compound  case  functional  remark  transition level above valence band of 4H-SiC (+2/+1) [eV]  transition level above valence band of 4H-SiC (+2/0) [eV]  transition level above valence band of 4H-SiC (+1/0) [eV]
V_O near the SiO2/polar-face 4H-SiC interface (model 3)  amorphous SiO2 on 4H-SiC(000-1) (C face), interface no. 2, 2.3 Å from the interface into the SiO2, site with 2 Si nearest neighbours  TASK  one site in one model; one charge is only metastable; the same calculation in HSE06 missed its lab check  -0.19  -0.69  -1.20